| Compound | Symmetry | Case | Theory | Result | experiment |
|---|---|---|---|---|---|
| tetragonal Pb3HfSn2O9 | P4/mmm, tetragonal | - | HSE06@PBE | computed band-gap energy 3.12 eV | - |
| anatase HfO2 | - | - | DFT-PBEsol | energy relative to the fluorite phase -30.27 meV atom⁻¹ | - |
| ZrTi3O8 | C2/m | +2% biaxial strain in the (001) plane, other dimensions held | GFN1-xTB (tight binding) | computed band-gap energy 1.51 eV | - |
| ZrSiC2 | P3m1 | +0.8% biaxial strain in the (0001) plane | PET-OMat-S (machine-learned potential) | strain energy 1.680 meV atom⁻¹; average in-plane normal stress (+ tensile, − compressive) 2.452 GPa | - |
| monoclinic ZrNb2MoN4 | Cm, monoclinic | - | DFT-PBEsol | electronic density of states near the Fermi level (within about 0.2 eV) 0.319 states/eV per atom | - |
| orthorhombic YMnCo | Imma, orthorhombic | +2% biaxial strain in the (001) plane, other dimensions held | MACE-MPA-0 (machine-learned potential) | strain energy 6.598 meV atom⁻¹; average in-plane normal stress (+ tensile, − compressive) 3.117 GPa | - |
| Ti2NbN3 | I4/mmm | +2.4% biaxial strain in the (001) plane, other dimensions held | DFT-PBEsol | computed band-gap energy 0.00 eV | - |
| tetragonal W2B | I4/mcm, tetragonal | -1% biaxial strain in the (001) plane | DFT-PBE | a-axis lattice constant 5.526 Å; unit-cell edge length c 4.832 Å; ρ 17.04 g/cm³; average nearest-neighbor distance 2.380 Å; d_min(B–first shell) 2.380 Å; maximum distance from B to its first-shell neighbors 2.416 Å | unstrained W2B (tetragonal, I4/mcm): a = 5.6, c = 4.7 Å, density = 17.09 g/cm³ (theoretical density) |